First-principles data

formula, space group, theory, result
Ba2NiZn3Ge4, P-4m2, DFT-r2SCAN, ρλ along the worst axis 46.2 ×10⁻¹⁶ Ω m²
Sc5Ga intermetallic, No. 65, DFT-r2SCAN, ρλ along the worst axis 62.8 ×10⁻¹⁶ Ω m²
BaNi5Sb3, Cmcm, DFT-r2SCAN, ρλ along the worst axis 38.3 ×10⁻¹⁶ Ω m²
La2Y, R-3m, DFT-r2SCAN, ρλ along the worst axis 18.7 ×10⁻¹⁶ Ω m²; spin polarization of the current 20 %
CeYbSi2O7, No. 5, r2SCAN+U, ρλ along the worst axis 937 ×10⁻¹⁶ Ω m²
MgCuZn3 intermetallic, No. 63, DFT-r2SCAN, ρλ along the worst axis 16.8 ×10⁻¹⁶ Ω m²
Mg8Rh2Ir, C2/m, DFT-r2SCAN, ρλ along the worst axis 20.7 ×10⁻¹⁶ Ω m²
SrMg2ZnIn4, R-3m, DFT-r2SCAN, ρλ along the worst axis 31.6 ×10⁻¹⁶ Ω m²